DFT results

Compound & Symmetry & Case & Method & Result \\
\hline
Ag2KO4Rb & #38 & - & AM05 & formation energy from the elements -0.71 eV atom⁻¹ \\
Mo3S3Te5W & #6 & neutral S-on-Te antisite (site 2 of 5), periodic cell with 24 atoms & r2SCAN+rVV10 & average displacement of first-nearest-neighbor atoms away from the defect site -0.077 angstrom; maximum atomic displacement in the host lattice 0.084 angstrom \\
C2Hf4N3Ti & #71 & Cl substituting for C, substituted fraction x = 1/6 & r2SCAN & lattice constant a 3.234 angstrom; unit-cell parameter b 4.576 angstrom; unit-cell edge length c 16.14 angstrom; average distance from the dopant site to its 6 nearest neighbors 2.523 angstrom; per-atom volume change ΔV/V0 2.983 % \\
PdV & - & thin film exposing the (001) face, ~12 Å thick & r2SCAN & DOS near EF (about ±0.2 eV) 1.226 states/eV per atom \\